Calculated properties

Ti_Zn (q = 0) in TiPd3Zn2 [P4/mmm] (24-atom cell, from the pure elements) was studied in DFT (PBEsol), where its energy of formation equals 0.08 eV.
A neutral Sn vacancy (next to 4 S and 2 Te) in HfSnS2Te2 [Cm] (36-atom cell, from the pure elements) was studied in DFT (r2SCAN) (remark: doubtful: a reported test of magnetic order or of stability may not show what is said of it), where its energy of formation equals 1.74 eV.